DFT results

| Formula | Space group | System | Theory | Remark | C$_Q$(⁹¹Zr) [MHz] | EFG asymmetry (V$_{xx}$ − V$_{yy}$)/V$_{zz}$ |
|---|---|---|---|---|---|---|
| monoclinic ZrO2 | P21/c | Cl on O's site next to interstitial F, charge -1, spin 1/2, on the O site with 3 Zr at a mean 2.09 Å, about C1 symmetry, nucleus: Zr with 6 O at 2.12 to 2.30 Å and 1 Cl at 2.48 Å, with the most spin | DFT-HSE06 | not checked against measurements | -27.9 | 0.66 |